Ga5PAsSb3 (R3m), +1.6% biaxial strain in (10-10), no Poisson relaxation | PET-OMAD-S (machine-learned potential) (remark: without LO-TO splitting) | highest zone-center phonon 325 cm-1
ScAl3N4 (R3m) | r2SCAN meta-GGA | lowest optical phonon at the zone centre (negative if imaginary) 97.58 cm⁻¹ | mean electronic relative permittivity 4.918 | long-wavelength refractive index (mean over directions) 2.218 | birefringence (extraordinary less ordinary index) -0.054
magnesium selenate (I-4) | DFT (PBEsol) (remark: without LO-TO splitting) | highest zone-center phonon 881 cm-1
Hf2TaNbC4 (P2/m) | HSE06 hybrid DFT | volume 11.7 Å³/atom